First-principles data

Task: estimate the r²SCAN+D3(BJ) result for a free-standing 2D crystal of In2S2Se (R-3m, #166) (2-layer) (remark: doubtful: the cells may differ in a second way, such as a distortion that only some of them made, so their differences needn't come from the stated change).
Answer: ionization energy 6.77 eV

Q: What does HISS+SOC give for a film, in (001) orientation, of ScNbGe (~7 Å thick, indexed on the ordered crystal's axes, outermost Sc replaced by As)?
A: The theoretical band gap E_g is 0.00 eV.

Task: estimate the r2SCAN result for Sn substituting for In in InPS2Se2 (P1) (1 in 6).
Answer: lattice parameter a 6.023 Å, b 5.919 Å, lattice parameter c 6.140 Å, average bond length at the dopant site (4 nearest neighbors) 2.686 Å and relative change in volume per atom 0.914 %

Task: estimate the HSE06 result for Br incorporated on the F sublattice in a sheet of CuF3 (1/24 substitution) (remark: doubtful: two programs disagree under PBEsol).
Answer: substitution energy E_sub 1.62 eV

Task: estimate the HSE06 result for the (11-20) facet of CoCu2 (P-6m2, #187) (3.7 Å thick).
Answer: theoretical band gap E_g 0.00 eV

Task: estimate the PBEsol+D3(BJ) result for a neutral O vacancy in BeO (Pm-3n) (48-atom cell, O-rich) (remark: doubtful: it includes the strain energy of another functional's geometry).
Answer: energy of formation 7.16 eV

Task: estimate the r²SCAN+rVV10 result for the (11-20) facet of BaNi3 (R-3m, #166) (10.2 Å thick) (remark: doubtful: the cells may be in different spin or electronic states, so their differences needn't come from the stated change).
Answer: surface formation energy 1.44 J m⁻²

Q: What does r2SCAN give for a neutral O vacancy in cubic Mn2O3 (40-atom simulation cell)?
A: The average outward displacement of the defect's nearest neighbors is -0.035 Å and the largest displacement magnitude among host-lattice atoms is 0.235 Å.

Q: What does r2SCAN give for Cs2SnHg2Te4 (C2/m) (remark: doubtful)?
A: The effective mass of electrons is 0.51 m₀.

Q: What does r2SCAN give for the (110) surface of Ru2Co2CuAl5 (P4/mmm) (8.4 Å film)?
A: The theoretical band gap E_g is 0.00 eV.

Q: What does PBEsol give for Sn substituting for Nb (site 2 of 2) in MgGeNb2O8 (Cm) (1 in 8)?
A: The net spin magnetic moment per cell is 0.998 μ_B.

Q: What does r²SCAN+D3(BJ)-ATM give for Hf3PtSe8 (C2/m, #12)?
A: The heat of formation is -1.24 eV atom⁻¹.

Q: What does r2SCAN give for the (110) facet of Cs2RuCl6 (Fm-3m, #225) (10.7 Å thick)?
A: The ionization energy is 5.95 eV.

Task: estimate the r²SCAN+rVV10 result for F incorporated on the O sublattice (site 1 of 2) in MgMn2SnO6 (R3, #146) (1/24 substitution).
Answer: net spin magnetic moment per cell 33 μ_B and largest atomic spin magnetic moment 4.245 μ_B

Q: What does PBEsol give for Pd incorporated on the Zn sublattice in LN-type ZnSnO3 (1/8 substitution)?
A: The substitution energy E_sub is 3.53 eV.

Q: What does r2SCAN give for Bi incorporated on the Au sublattice in α-TiAu (1/16 substitution)?
A: The substitution energy E_sub is 1.41 eV.

Task: estimate the r2SCAN result for the (010) facet of HfZrN2 (C2/m, #12) (6.3 Å thick).
Answer: theoretical band gap E_g 0.00 eV

Q: What does HISS give for a neutral Cl-on-Br antisite (site 2 of 3) in OsClBr3 (Cc) (30-atom cell)?
A: The theoretical largest energy gap near the Fermi level is 1.666 eV, the theoretical E_LUMO − E_HOMO is 1.666 eV, the net spin magnetic moment per cell is 12 μ_B and the largest atomic spin magnetic moment is 1.364 μ_B.

Task: estimate the r2SCAN result for Li2MgMnF6 (R3, #146).
Answer: lattice parameter a 5.100 Å and lattice parameter c 13.89 Å

Q: What does PBEsol give for Sn substituting for In in La3Ir8In (R3m) (1 in 4)?
A: The near-Fermi-level density of states (DOS, window half-width ≈ 0.4 eV) is 0.937 states/eV per atom.

Task: estimate the r²SCAN+D4 result for the (010) facet of Ga3Al2N2P3 (Cm, #8) (3.6 Å thick).
Answer: surface formation energy 0.85 J m⁻²

Task: estimate the r2SCAN result for the (010) facet of PtPdTeSe3 (Pc, #7) (6.0 Å thick) (remark: doubtful: it includes the strain energy of another functional's geometry).
Answer: surface formation energy 0.62 J m⁻²

Q: What does HSE03 give for the (100) surface of LaBiO2Te (I4mm) (8.1 Å film)?
A: The theoretical band gap E_g is 1.92 eV.

Q: What does r2SCAN give for Nb3W3Mo (Cm, #8)?
A: The lattice parameter a is 4.544 Å, the b is 3.210 Å and the lattice parameter c is 16.09 Å.

Q: What does TASK give for MgMnBi2S4Br2 (C2/m, #12) (remark: not the ground state)?
A: The reciprocal of the direction-averaged inverse hole effective mass is 0.884 m₀ and the largest atomic spin magnetic moment is 4.566 μ_B.

Task: estimate the HSE06 result for I substituting for Te (site 1 of 3) in Sr6SeTe5 (C2/m) (1 in 15).
Answer: theoretical largest energy gap near the Fermi level 2.535 eV and theoretical E_LUMO − E_HOMO 0.000 eV

Task: estimate the HSE06 result for the (110) surface of CdZnS2 (Pmn21) (6.8 Å film).
Answer: average nearest-neighbor distance 2.323 Å, film thickness (nucleus to nucleus) 5.100 Å and shortest interatomic distance 2.224 Å

Task: estimate the PBEsol result for Mn4Co8Si3Ge (Pm-3m, #221).
Answer: near-Fermi-level density of states (DOS, window half-width ≈ 0.4 eV) 0.391 states/eV per atom, electron spin polarization in an energy window around E_F 58.00 %, largest atomic spin magnetic moment 2.991 μ_B, magnetocrystalline anisotropy energy (MAE, easy axis positive) 0.000 meV per atom, K_MCA (> 0 for an easy axis) 0.000 MJ/m³ and orbital magnetic moment of the most magnetic element 0.013 μ_B

Task: estimate the PET-OMat-S (machine-learned potential) result for LaGa3 (C2/m, #12).
Answer: bulk modulus 64 GPa

Q: What does mBEEF give for a neutral Ba vacancy (site 1 of 2) in Ba4MnTaO8 (Cmmm, #65) (28-atom cell, chemical potentials of the pure elements) (remark: doubtful: it includes the strain energy of another functional's geometry)?
A: The energy of formation is 5.54 eV.

Q: What does BEEF-vdW give for the (100) facet of UNi2As2 (P4/nmm, #129) (4.1 Å thick) (remark: doubtful: it includes the strain energy of another functional's geometry)?
A: The surface formation energy is 0.85 J m⁻².

Task: estimate the HSE12s result for the (10-10) facet of Ti2NiAl3 (P63/mmc, #194) (4.4 Å thick).
Answer: near-Fermi-level density of states (DOS, window half-width ≈ 0.2 eV) 0.373 states/eV per atom, electron spin polarization in an energy window around E_F -4.18 % and largest atomic spin magnetic moment 1.115 μ_B